Computed values

formula  system  theory  heat-carrier mean free path (median) [nm]  median vg (heat carriers) [km/s]  median heat-carrier lifetime [ps]
X1-Tm2SiO5  T/K = 600  r²SCAN  16  2.7  5.1